First-principles data

The band of the antisymmetric N-H stretch of NH2 bonded to N and Ru (one mode per cell) at the reacting site after the step O-Ru(EtCp)* + N2H4 → O-Ru(NHNH2)* + EtCpH (earlier: Ru(EtCp)(dmpd) binds at O-H and loses dmpd as Hdmpd; dmpd = 2,4-dimethylpentadienyl) on α-cristobalite SiO2(101) with 4.9 single silanols per nm² (1.6 nm² cell) was studied in r2SCAN+rVV10 (remark: not checked against measurements; the product may have lower forms), where its infrared intensity per cell for polarization perpendicular to the surface equals 11 km/mol.